Within PBEsol on HSE06 geometries, the complex formed by substitutional P on the Si site and substitutional P on the Si site in α-quartz SiO2 (P3221) (defect charge +1, electron spin 1/2, point symmetry ~C1) (remark: this charge is never the stable one) is found to have a net spin on all the O atoms of 0.47 electrons, a net spin on all the P atoms of 0.52 electrons and a net spin on all the Si atoms of 0.01 electrons.